Simulation summary

We ran r2SCAN+rVV10 on Rb3AlAs2 in Ibam and found that its cell volume per atom is 34 Å3/atom.
We ran DFT-r2SCAN on SrFe2N3 in Cmc21 and found that its cell volume per atom is 13 Å3/atom.